formula & space group & system & theory & remark & result \\
\hline
monoclinic Ni₂CuAuTe₈ & C2/m, #12 & - & mBEEF & doubtful: it includes the strain energy of another functional's geometry & E_form -0.2 eV/atom \\
trigonal MgCd₄ZnTe₆ & P3m1, #156 & Ag-for-Cd substitution (Ag_{Cd}) (site 3 of 4), sublattice concentration 1/12 & LDA & - & calculated gap between the highest occupied and lowest unoccupied levels 0.000 eV \\